Simulation summary

Q: What does rev-vdW-DF2 give for the band of the symmetric N-C stretch of CH3 bonded to N (mixed with the rock of CH3 bonded to N; one mode per cell) at the reacting site after the step O-H* + SiMe2(NMe2)2 → O-SiMe2(NMe2)* + HNMe2 on hydroxylated monoclinic HfO2(-111) slab carrying 2.3 bridging and 2.3 terminal OH groups per square nanometer (1.3 nm² supercell) (remark: such values missed their lab check in r2SCAN+rVV10; the product may have lower forms)?
A: The harmonic normal-mode frequency is 885 cm^-1.

Q: What does transition-state theory on rev-vdW-DF2//r2SCAN+rVV10 give for the reaction [C2H3O2]* + AlMe2(OiPr) → Me* + [C2H3O2]AlMe(OiPr)* (AlMe2(OiPr) = isopropoxodimethylaluminium) at a full inhibitor layer of acetic acid (bound by AcOH → C2H3O2* + ½ H2; 7.6 per nm²), less one molecule per cell, on Ru (0001), bare (cell footprint 1.57 nm², gas pressure set to 10 Pa) (remark: not checked against measurements; the product can fall back, so it assumes a further step that takes 1 s; with estimated vibrations)?
A: The log10(net TOF / s⁻¹) at 150 °C, without competing reactions is 0.7, the log10(net TOF / s⁻¹) at 250 °C, without competing reactions is -0.2 and the log10(net TOF / s⁻¹) at 350 °C, without competing reactions is -2.3.